First-principles data

r2SCAN+rVV10 gives the ligand transfer F* + AlCl(CH3)2 → CH3* + AlFCl(CH3), which hands CH3 to the added Al atom (originally bonded to 5 F; already with 1 CH3 in place of as many F) on α-AlF3(01-12) plus one AlF3 unit (1.92 nm² surface cell) (remark: the saddle covers only part of the step) a Bader atomic charge of the reacting fluorine atom in the transition-state structure of -0.92 e and a Bader atomic charge of the reacting carbon atom in the transition-state structure of -0.74 e.
r2SCAN+rVV10 gives the ligand transfer F* + SiCl3(CH3) → Cl* + SiFCl2(CH3), which hands Cl to a top Si atom (originally bonded to 3 N and 1 F) on β-Si3N4(0001) at a coverage of 6.0 F nm⁻² plus 6.0 NH nm⁻² (1.50 nm² surface cell) a Bader atomic charge of the reacting fluorine atom in the transition-state structure of -0.91 e and a Bader atomic charge of the reacting chlorine atom in the transition-state structure of -0.72 e.